DFT results

| crystal | space group | case | functional | remark | binding energy of the complex (positive if association is favoured) [eV] |
|---|---|---|---|---|---|
| hexagonal Ru | P6₃/mmc, #194 | Ti-S pair (Ti on Ru's site and S on Ru's site), 96-site supercell, pair separation 2.62 Å, ideal site separation 2.65 Å, 1 common host neighbor | RPBE on rescaled r2SCAN geometries | the same calculation in r2SCAN missed its lab check on indium's pairs in Cu and Ag | 0.270 |
| cubic Cu | Fm-3m, #225 | Mn-Ru pair (Mn on Cu's site and Ru on Cu's site), separated by 3.57 Å, their lattice sites by 3.57 Å, 4 host atoms adjacent to both, 108-site supercell | RPBE on rescaled r2SCAN geometries | the same calculation in r2SCAN missed its lab check on indium's pairs in Cu and Ag | 0.052 |